Simulation summary

## CoAlCu (No. 107)
r2SCAN meta-GGA results
polycrystalline transverse sound velocity: 3.482 km/s
Debye temperature from elastic wave velocities: 511.3 K

## Ag₂CdGeTeSe₃ (No. 8)
MACE-MPA-0 (machine-learned potential) results
polycrystalline transverse sound velocity: 1.456 km/s
Debye temperature from elastic wave velocities: 159.2 K

## Rb₂HCl (No. 123)
PET-OMAD-S (machine-learned potential) results
polycrystalline transverse sound velocity: 1.831 km/s
Debye temperature from elastic wave velocities: 189.9 K

## MgCdZn₂Te₂Se₂ (No. 5)
PET-OMAD-S (machine-learned potential) results
polycrystalline transverse sound velocity: 1.879 km/s
Debye temperature from elastic wave velocities: 207.8 K

## BaSrHf2O6 (R3)
SevenNet-l3i5 (machine-learned potential) results
polycrystalline transverse sound velocity: 2.577 km/s
Debye temperature from elastic wave velocities: 342.4 K

## KAuSe (No. 62)
DFT (PBEsol) results
polycrystalline transverse sound velocity: 0.924 km/s
Debye temperature from elastic wave velocities: 96.12 K

## Sr₂CdC₃N₆ (No. 12)
PET-OMAD-S (machine-learned potential) results
polycrystalline transverse sound velocity: 2.135 km/s
Debye temperature from elastic wave velocities: 288.6 K

## ZnNi2In (P4/mmm)
HSEsol results
polycrystalline transverse sound velocity: 2.074 km/s
Debye temperature from elastic wave velocities: 295.8 K

## Na₂YScS₄ (No. 10)
HSE06 hybrid DFT results
polycrystalline transverse sound velocity: 3.380 km/s
Debye temperature from elastic wave velocities: 401.2 K

## Al4PAs2Sb (I-42m)
DFT (PBEsol) results
polycrystalline transverse sound velocity: 3.234 km/s
Debye temperature from elastic wave velocities: 373.5 K

## Mg₂HgZnTe₄ (No. 25)
DFT (PBEsol) results
polycrystalline transverse sound velocity: 1.633 km/s
Debye temperature from elastic wave velocities: 171.7 K

## SrCr₂C₂ (No. 139)
HSE06 hybrid DFT results
polycrystalline transverse sound velocity: 3.247 km/s
Debye temperature from elastic wave velocities: 438.2 K

## Cd4Se3O (Cm)
MACE-MPA-0 (machine-learned potential) results
polycrystalline transverse sound velocity: 1.466 km/s
Debye temperature from elastic wave velocities: 166.1 K

## Li₂MgZrSe₄ (No. 10)
DFT (PBEsol) results
polycrystalline transverse sound velocity: 2.548 km/s
Debye temperature from elastic wave velocities: 310.1 K

## Ca₂PtO₄ (No. 65)
DFT (PBEsol) results
polycrystalline transverse sound velocity: 3.021 km/s
Debye temperature from elastic wave velocities: 414.2 K

## B4N2AsP (Pm)
MACE-MPA-0 (machine-learned potential) results
polycrystalline transverse sound velocity: 4.980 km/s
Debye temperature from elastic wave velocities: 783.8 K

## Y₂BiSbSe₆ (No. 6)
DFT (PBEsol) results
polycrystalline transverse sound velocity: 1.961 km/s
Debye temperature from elastic wave velocities: 220.8 K

## Ti₈CO (No. 225)
MACE-MPA-0 (machine-learned potential) results
polycrystalline transverse sound velocity: 3.651 km/s
Debye temperature from elastic wave velocities: 499.4 K

## CoZnSn₂O₆ (No. 146)
DFT (PBEsol) results
polycrystalline transverse sound velocity: 2.657 km/s
Debye temperature from elastic wave velocities: 397.3 K

## Mg₃Hf₃Ir₃In₂Ga (No. 44)
DFT (PBEsol) results
polycrystalline transverse sound velocity: 2.098 km/s
Debye temperature from elastic wave velocities: 273.0 K

## AlGa3O6 (Cm)
PET-OMAD-S (machine-learned potential) results
polycrystalline transverse sound velocity: 3.926 km/s
Debye temperature from elastic wave velocities: 598.8 K

## Ti2Co3Al (P4/mmm)
r2SCAN meta-GGA results
polycrystalline transverse sound velocity: 3.861 km/s
Debye temperature from elastic wave velocities: 547.4 K

## In4AsP3 (Pm-3m)
PET-OMAD-S (machine-learned potential) results
polycrystalline transverse sound velocity: 2.395 km/s
Debye temperature from elastic wave velocities: 289.0 K

## Cu2InGaS4 (I-4)
DFT (PBEsol) results
polycrystalline transverse sound velocity: 2.587 km/s
Debye temperature from elastic wave velocities: 320.9 K

## Ni2In-type CaH2 (P63/mmc), started as P63/mmc
DFT (PBEsol) results
polycrystalline transverse sound velocity: 4.101 km/s
Debye temperature from elastic wave velocities: 612.8 K

## MgCdPbSiPAs3 (P1)
DFT (PBEsol) results
polycrystalline transverse sound velocity: 2.177 km/s
Debye temperature from elastic wave velocities: 246.3 K

## EuNiZnAl2 (I4mm)
DFT (PBEsol) results
polycrystalline transverse sound velocity: 2.394 km/s
Debye temperature from elastic wave velocities: 305.2 K

## SrCaAl4Pt2Pb2 (Amm2)
SevenNet-0 (machine-learned potential) results
remark: doubtful: it relaxed to a cell whose proportions differ from the given one's by over 8%
polycrystalline transverse sound velocity: 1.334 km/s
Debye temperature from elastic wave velocities: 156.6 K

## MgHg₃Se₄ (No. 215)
PET-OMAD-S (machine-learned potential) results
polycrystalline transverse sound velocity: 1.425 km/s
Debye temperature from elastic wave velocities: 157.4 K

## Zn₃HgSe₄ (No. 8)
PET-OMat-S+D3(BJ) (machine-learned potential) results
polycrystalline transverse sound velocity: 1.897 km/s
Debye temperature from elastic wave velocities: 218.7 K

## Hf₂IrCo₃ (No. 166)
DFT (PBEsol) results
remark: doubtful: it relaxed to a cell whose proportions differ from the given one's by over 8%
polycrystalline transverse sound velocity: 2.777 km/s
Debye temperature from elastic wave velocities: 384.5 K

## InGa₅Te₄ (No. 8)
MACE-MPA-0 (machine-learned potential) results
polycrystalline transverse sound velocity: 1.700 km/s
Debye temperature from elastic wave velocities: 187.5 K